Computed values

- HfZr2NbN4 (Pmmm): LDA (remark: doubtful: it includes the strain energy of another functional's geometry) E_form -2.01 eV atom⁻¹
- AgCuIn2Se2S2 (P1): r²SCAN+rVV10+SOC E_form -0.58 eV atom⁻¹
- BaCaAs2 (P-6m2): PET-OMat-S+D3(BJ) (machine-learned potential) E_form -1.05 eV atom⁻¹
- Ni2InSn (P63/mmc): r²SCAN E_form -0.14 eV atom⁻¹